{"formula": "Pr4N2Se3", "sg": "C2/c", "xc": "r2SCAN", "formation energy [eV/atom]": -1.98}
{"formula": "C8H14O8", "sg": "P-1", "xc": "r²SCAN+rVV10", "volume per atom [Å^3/atom]": 8.2}
{"formula": "Cs2CoTiS4", "sg": "Fddd", "xc": "r²SCAN+rVV10", "energy separation to the next valence band of the same spin [eV]": 0.00}
{"formula": "monazite terbium phosphate", "xc": "r2SCAN", "energy separation between the two highest valence bands [eV]": 0.03}